PBEsol on rescaled r2SCAN geometries predicts that an additional Ar atom in a-Ti35Al15N50 (in one cell, at the highest saddle of the easiest endless path, with nearby atoms Ti 2.32, N 2.44, Al 2.51, N 2.52, N 2.57, Ti 2.59, Al 2.61 Å away, without zero-point energy) (remark: not checked against measurements; a cell of the glass isn't fully settled; the settled glass's own saddles weren't calculated, which makes the barrier unsure; an unconverged hop may be higher; for H in metallic glasses such barriers are mostly above the measured ones; a learned potential made the glass) has an E_P per atom, from Ar gas of 6.75 eV.
RPBE on rescaled r2SCAN geometries predicts that an additional B atom in a-W2N (average over simulation cells, zero-point energy not included) (remark: not checked against measurements; a cell of the glass isn't fully settled; the settled glass's own saddles weren't calculated, which makes the barrier unsure; for H in metallic glasses such barriers are mostly above the measured ones; a learned potential made the glass) has an activation energy for B permeation per atom, with respect to α-rhombohedral B of 1.46 eV.
r2SCAN predicts that an additional O atom in a-Pd80Si20 (average over simulation cells, zero-point energy not included) (remark: not checked against measurements; for H in metallic glasses such barriers are mostly above the measured ones; a learned potential made the glass) has an activation energy for permeation per atom relative to triplet O2 gas of 0.62 eV and a diffusion activation energy of 1.44 eV.
PBEsol on rescaled r2SCAN geometries predicts that an additional F atom in a-Ta50C25N25 (in one cell, at the highest saddle of the easiest endless path, with nearby atoms Ta 2.10, Ta 2.16, N 2.23, N 2.25, Ta 2.40, Ta 2.57 Å away, without zero-point energy) (remark: not checked against measurements; an unconverged hop may be higher; for H in metallic glasses such barriers are mostly above the measured ones; a learned potential made the glass) has a permeation activation energy (per atom, referenced to gas-phase F2) of -0.55 eV.
PBEsol on rescaled r2SCAN geometries predicts that an additional Br atom in a-Ti42Si8N50 (average over simulation cells, zero-point energy not included) (remark: not checked against measurements; an unconverged hop may be higher; leaves out a cell with no converged saddle; for H in metallic glasses such barriers are mostly above the measured ones; a learned potential made the glass) has a permeation activation energy (per atom, referenced to gas-phase Br2) of 3.22 eV.
RPBE on rescaled r2SCAN geometries gives an additional F atom in a-Ir45Ta55 (ZPE-uncorrected, 2.04, 2.09 and 2.26 Å from nearby tantalum atoms, at the highest TS of one cell's lowest-barrier percolating path) (remark: not checked against measurements; for H in metallic glasses such barriers are mostly above the measured ones; a learned potential made the glass) a permeation activation energy (per atom, referenced to gas-phase F2) of 0.12 eV and a diffusion activation energy of 2.44 eV.
PBEsol on rescaled r2SCAN geometries predicts that an additional C atom in a-Al60Ti40 (in one cell, at the highest saddle of the easiest endless path, with nearby atoms Al 1.94, Ti 2.01, Ti 2.01, Ti 2.07, Al 2.13 Å away, without zero-point energy) (remark: not checked against measurements; for H in metallic glasses such barriers are mostly above the measured ones; a learned potential made the glass) has a permeation activation energy E_perm per atom, with bulk diamond as carbon reference of 0.93 eV and a diffusion activation energy of 2.04 eV.
RPBE on rescaled r2SCAN geometries gives an additional Ar atom in a-Ta2N (in one cell, at the highest saddle of the easiest endless path, with nearby atoms Ta 2.38, Ta 2.41, Ta 2.42, N 2.52, Ta 2.56, N 2.58, N 2.73 Å away, without zero-point energy) (remark: not checked against measurements; the chain of hops may not join up in DFT; for H in metallic glasses such barriers are mostly above the measured ones; a learned potential made the glass) an E_P per atom, from Ar gas of 9.42 eV.
RPBE on rescaled r2SCAN geometries gives an additional N atom in a-Ta50N32O18 (single amorphous cell, rate-limiting saddle of the minimum-barrier percolation path, nearby Ta at 1.98, 2.03, 2.08 and 2.13 Å, without ZPE correction) (remark: not checked against measurements; an unconverged hop may be higher; exchange with the host's own atoms wasn't searched, and may be easier; for H in metallic glasses such barriers are mostly above the measured ones; a learned potential made the glass) a permeation activation energy (per atom, referenced to gas-phase N2) of 0.53 eV.
r2SCAN gives an additional Br atom in a-Ru50Ta50 (in one cell, at the highest saddle of the easiest endless path, with nearby atoms Ru 2.43, Ta 2.49, Ta 2.50, Ru 2.53, Ta 2.62, Ru 2.70, Ru 2.76 Å away, without zero-point energy) (remark: not checked against measurements; for H in metallic glasses such barriers are mostly above the measured ones; a learned potential made the glass) a permeation activation energy (per atom, referenced to gas-phase Br2) of 4.27 eV.
PBEsol on rescaled r2SCAN geometries gives an additional F atom in a-Al60Ti40 (in one cell, at the highest saddle of the easiest endless path, with nearby atoms Al 1.84, Ti 2.12, Al 2.20 Å away, without zero-point energy) (remark: not checked against measurements; for H in metallic glasses such barriers are mostly above the measured ones; a learned potential made the glass) a permeation activation energy (per atom, referenced to gas-phase F2) of -2.13 eV and a diffusion activation energy of 1.36 eV.
r2SCAN gives an additional O atom in a-Ti42C17N41 (average over simulation cells, zero-point energy not included) (remark: not checked against measurements; an unconverged hop may be higher; a cell of the glass isn't fully settled; the settled glass's own saddles weren't calculated, which makes the barrier unsure; for H in metallic glasses such barriers are mostly above the measured ones; a learned potential made the glass) an activation energy for permeation per atom relative to triplet O2 gas of -0.73 eV.
PBEsol on rescaled r2SCAN geometries predicts that an extra O atom in amorphous Cu50Zr50 (in one cell, at the highest saddle of the easiest endless path, with nearby atoms Zr 1.98, Zr 2.03, Zr 2.05 Å away, without zero-point energy) (remark: not checked against measurements; for H in metallic glasses such barriers are mostly above the measured ones; a learned potential made the glass) has an activation energy for permeation per atom relative to triplet O2 gas of -3.59 eV.
RPBE on rescaled r2SCAN geometries predicts that an extra O atom in amorphous ZrB2 (mean over cells, without zero-point energy) (remark: not checked against measurements; a cell of the glass isn't fully settled; the settled glass's own saddles weren't calculated, which makes the barrier unsure; for H in metallic glasses such barriers are mostly above the measured ones; a learned potential made the glass) has an activation energy for permeation per atom relative to triplet O2 gas of -0.82 eV.
PBEsol on rescaled r2SCAN geometries gives an extra Cl atom in amorphous TiSi (in one cell, at the highest saddle of the easiest endless path, with nearby atoms Ti 2.22, Ti 2.43, Si 2.53, Ti 2.75 Å away, without zero-point energy) (remark: not checked against measurements; a saddle's energy may be too low, if the glass itself settled; an unconverged hop may be higher; for H in metallic glasses such barriers are mostly above the measured ones; a learned potential made the glass) a permeation activation energy (per atom, referenced to gas-phase Cl2) of 1.77 eV.